Simulation summary

| Crystal | System | Theory | Remark | Result |
|---|---|---|---|---|
| amorphous HfO2 with 6.7 OH per nm² | reaction Hf(NMe2)4 → HfC8H24N4(H)* (in which the surface's O-H bond parts, with what it took from the surface in brackets; Hf(NMe2)4 = tetrakis(dimethylamido)hafnium) at a full inhibitor layer of (dimethylamino)dimethyl(3,3,3-trifluoropropyl)silane (bound by SiMe2(C2H4CF3)(NMe2) + H* → SiC5H10F3* + C2H7N; 1.7 per nm²), 1.19 nm² cell | ωB97M-V//r²SCAN+rVV10 | not checked against measurements; a product has no bond to the surface, and might desorb; one patch of a glass that a learned potential made | reaction energy (from the separated reactants to the adsorbed products) -0.35 eV |
| clean TiN(100) | reaction Y(MeCp)3 → Y(MeCp)2* + MeCp* (Y(MeCp)3 = tris(methylcyclopentadienyl)yttrium), 1.16 nm² cell | rev-vdW-DF2//r²SCAN+rVV10 | not checked against measurements; the path was followed in a higher electronic state | reaction energy (from the separated reactants to the adsorbed products) -1.04 eV |
| amorphous SiO2 with 4.1 OH per nm², carrying the product of O-H* + Mo(MeCp)(CO)2(NO) → O-Mo(CO)2(NO)* + MeCpH | reaction Mo(CO)2(NO)* + H2 → Mo(CO)(NO)(H2)* + CO, 1.45 nm² cell | r²SCAN+rVV10 | not checked against measurements; one patch of a glass that a learned potential made; the slab has a lower form | reaction energy (from the separated reactants to the adsorbed products) 1.13 eV; reaction energy (from the separated reactants to the separated products) 1.46 eV; desorption energy of the gaseous product 0.33 eV |
| rutile SnO<sub>2</sub>(110), hydroxylated (terminal OH: 4.7 nm⁻², bridging OH: 4.7 nm⁻²) | reaction O-H* + MoF6 → O-MoF5* + HF, 1.29 nm² cell | HSE06-D3(BJ)//r²SCAN+rVV10 | not checked against measurements; other bonds change too; sensitive to the slab's thickness | reaction energy (from the separated reactants to the adsorbed products) -1.24 eV; reaction energy (from the separated reactants to the separated products) -0.57 eV; desorption energy of the gaseous product 0.67 eV |
| disordered RuO<sub>2</sub> layer on Ru(0001), with 3.8 OH per nm² (a model of ruthenium's native oxide) | reaction Hf(NMe2)4 → C8H23HfN4* + H* (by C-H scission; Hf(NMe2)4 = tetrakis(dimethylamido)hafnium) at a full inhibitor layer of butanethiol (bound by BuSH + OH* → C4H9S* + H2O; 3.8 per nm²), less one molecule per cell,, 1.57 nm² cell | r²SCAN+rVV10 | not checked against measurements; its electronic state is in doubt; one patch of a glass that a learned potential made; the reference layer relaxed to a lower form | reaction energy (from the separated reactants to the adsorbed products) -0.53 eV |
| fully H-covered 4H-SiC(0001) with one adatom on each top Si site | reaction Si-H* + Hf(OtBu)4 → Si-Hf(OtBu)3* + tBuOH (Hf(OtBu)4 = tetrakis(tert-butoxo)hafnium), 1.56 nm² cell | rev-vdW-DF2//r²SCAN+rVV10 | not checked against measurements; on the hexagonally stacked one of this polytype's two terraces | reaction energy (from the separated reactants to the separated products) 0.93 eV |
| a-Si<sub>3</sub>N<sub>4</sub> with an areal density of 4.3 per nm² for NH<sub>2</sub> and 4.3 per nm² for NH | reaction N-H* + Mn(EtCp)2 → N-Mn(EtCp)* + EtCpH (Mn(EtCp)2 = bis(ethylcyclopentadienyl)manganese), 1.16 nm² cell | rev-vdW-DF2//r²SCAN+rVV10 | not checked against measurements; its edge-sharing tetrahedra may be unusually reactive; one patch of a glass that a learned potential made; the gas's spin state is unsure; the slab has a lower form | reaction energy (from the separated reactants to the adsorbed products) -1.02 eV; reaction energy (from the separated reactants to the separated products) -0.29 eV |
| model native oxide of Mo: a-MoO<sub>3</sub>, 4.1 OH nm⁻² | reaction [C4H9O3P]H* + Ru(EtCp)2 → [C4H9O3P]Ru(EtCp)* + EtCpH (Ru(EtCp)2 = bis(ethylcyclopentadienyl)ruthenium) at a full inhibitor layer of butylphosphonic acid (bound by BuPO3H2 + OH* → PC4H10O3* + H2O; 3.4 per nm²), less one molecule per cell,, 1.46 nm² cell | optB88-vdW//r²SCAN+rVV10 | not checked against measurements; may be too low, as electrons probably enter the slab's coarsely sampled conduction band; one patch of a glass that a learned potential made; the reference layer relaxed to a lower form | reaction energy (from the separated reactants to the adsorbed products) -0.37 eV; reaction energy (from the separated reactants to the separated products) 1.47 eV |
| hydroxylated h-La<sub>2</sub>O<sub>3</sub>(0001) with 10.0 OH nm⁻² | reaction O-H* + Hf(NMe2)4 → O-Hf(NMe2)3* + HNMe2 (Hf(NMe2)4 = tetrakis(dimethylamido)hafnium), 1.20 nm² cell | optB88-vdW//r²SCAN+rVV10 | not checked against measurements; other bonds change too; the slab has a lower form; the surface has many forms, and lower ones may exist | reaction energy (from the separated reactants to the adsorbed products) -2.25 eV; reaction energy (from the separated reactants to the separated products) -1.92 eV; desorption energy of the gaseous product 0.33 eV |
| clean Ru(0001) | reaction Ru(tmm)(CO)3 → C7H5O3Ru* + H* (by C-H scission; Ru(tmm)(CO)3 = tricarbonyl(trimethylenemethane)ruthenium) at a full inhibitor layer of butyl(dimethylamino)dimethylsilane (bound by SiMe2(nBu)(NMe2) → SiC8H20N* + ½ H2; 1.9 per nm²), 1.57 nm² cell | r²SCAN+rVV10 | not checked against measurements; no path to this product was searched; the inhibitors move aside, over an unknown barrier | reaction energy (from the separated reactants to the adsorbed products) -3.49 eV |
| clean Cu(111) | reaction Ru(PhEt)(Et-chd) → Ru(PhEt)* + Et-chd* (Ru(PhEt)(Et-chd) = (1-ethyl-1,4-cyclohexadiene)(ethylbenzene)ruthenium) at a full inhibitor layer of acetylacetone (enol) (bound by Hacac → C5H7O2* + ½ H2; 2.7 per nm²), less one molecule per cell,, 1.48 nm² cell | r²SCAN+rVV10 | not checked against measurements; a spectator ligand has slipped on or left its metal; the inhibitors move aside, over an unknown barrier | reaction energy (from the separated reactants to the adsorbed products) 0.07 eV |
| bare W(110) | reaction Ta(NMe2)5 → Ta(NMe2)4* + NMe2* (Ta(NMe2)5 = pentakis(dimethylamido)tantalum) at a full inhibitor layer of aniline (bound by aniline → C6H6N* + ½ H2; 2.7 per nm²), 1.48 nm² cell | r²SCAN+rVV10 | not checked against measurements; a product has no bond to the surface, and might desorb | reaction energy (from the separated reactants to the adsorbed products) 0.26 eV |
| bare C54-TiSi2(001) | reaction C4H9S* + H2O → BuSH + OH* at a full inhibitor layer of butanethiol (bound by BuSH → C4H9S* + H*; 5.1 per nm²), 1.57 nm² cell | optB88-vdW//r²SCAN+rVV10 | r2SCAN+rVV10 missed its lab check on layers' densities and losses; the slab has a lower form | reaction energy (from the separated reactants to the adsorbed products) -0.12 eV; reaction energy (from the separated reactants to the separated products) 0.84 eV; reaction energy (from the separated reactants to the separated products, with the surface annealed) 0.89 eV; desorption energy of the gaseous product 0.96 eV |
| bare Mo(110) | reaction AlCl3 → AlCl2* + Cl* at a full inhibitor layer of butanethiol (bound by BuSH → C4H9S* + ½ H2; 5.9 per nm²), 1.54 nm² cell | optB88-vdW//r²SCAN+rVV10 | not checked against measurements; other bonds change too; the inhibitors move aside, over an unknown barrier | reaction energy (from the separated reactants to the adsorbed products) -0.24 eV |
| hydroxylated m-ZrO<sub>2</sub>(-111) with 4.5 bridging OH/nm² | reaction [C4H9S]* + Zr(NMe2)4 → NMe2* + [C4H9S]Zr(NMe2)3 (Zr(NMe2)4 = tetrakis(dimethylamido)zirconium) at a full inhibitor layer of butanethiol (bound by BuSH + OH* → C4H9S* + H2O; 3.0 per nm²), 1.33 nm² cell | r²SCAN+rVV10 | not checked against measurements | reaction energy (from the separated reactants to the separated products) 0.74 eV |
| amorphous WO<sub>3</sub>, OH coverage 4.1 nm⁻² (native WOx model) | reaction C4H10O3P* + H2 → BuPO3H2 + H* at a full inhibitor layer of butylphosphonic acid (bound by BuPO3H2 + OH* → PC4H10O3* + H2O; 1.4 per nm²), 1.46 nm² cell | ωB97M-V//r²SCAN+rVV10 | r2SCAN+rVV10 missed its lab check on layers' densities and losses; one patch of a glass that a learned potential made | reaction energy (from the separated reactants to the adsorbed products) 1.05 eV |
| a-Al<sub>2</sub>O<sub>3</sub> with an OH site density of 7.2 sites/nm² | reaction MoCl5 → MoCl4* + Cl* at a full inhibitor layer of FC6H4NH2 (bound by FC6H4NH2 + OH* → C6H5NF* + H2O; 3.6 per nm²), 1.11 nm² cell | r²SCAN+rVV10 | not checked against measurements; one patch of a glass that a learned potential made; the slab has a lower form | reaction energy (from the separated reactants to the adsorbed products) -0.21 eV |
| H-terminated Si<sub>0.5</sub>Ge<sub>0.5</sub>(100)-(2×1) (one H per dimer atom) | reaction Ge-H* + SiH3Cl → Ge-Cl* + SiH4, 1.22 nm² cell | rev-vdW-DF2//r²SCAN+rVV10 | not checked against measurements; one random arrangement of the alloy | reaction energy (from the separated reactants to the adsorbed products) -0.14 eV; reaction energy (from the separated reactants to the separated products) 0.02 eV; desorption energy of the gaseous product 0.16 eV |
| Co native oxide surface model: wurtzite CoO(0001), 5.7 OH/nm², all bridging | reaction C2H5O* → C2H4O + H* at a full inhibitor layer of ethanol (bound by EtOH + OH* → C2H5O* + H2O; 5.7 per nm²), 1.40 nm² cell | rev-vdW-DF2//r²SCAN+rVV10 | r2SCAN+rVV10 missed its lab check on layers' densities and losses; this method nearly closes the oxide's gap | reaction energy (to the adsorbed products) 1.01 eV; reaction energy (to the separated products) 1.66 eV; desorption energy of the gaseous product 0.65 eV |